formula & space group & case & method & remark & axial ¹⁸¹Ta hyperfine coupling b (A∥ = a + 2b) [MHz] \\
\hline
ordered Hf₀.₅Zr₀.₅O₂ & Pc & Ta–Sc defect pair (TaHf–ScHf), polar orthorhombic phase, Hf and Zr in alternate (001) planes, charge -1, spin 1/2, about C1 symmetry, nucleus: Ta with 7 O at 2.04 to 2.28 Å, part of the defect and with the most spin & DD-PBE0 on HSE06 geometries & transition-metal guests' couplings missed their lab check; the orbital term is left out, and may be large; the isotropic part lacks core polarization & -75.2 \\
HfO2 & Pca21 & Ta on Hf's site, charge 0, spin 1/2, about C1 symmetry, nucleus: Ta with 7 O at 2.02 to 2.25 Å, part of the defect and with the most spin & DD-PBE0 on HSE06 geometries & transition-metal guests' couplings missed their lab check; the electron may be partly the host's own; the orbital term is left out, and may be large; the isotropic part lacks core polarization & -76.3 \\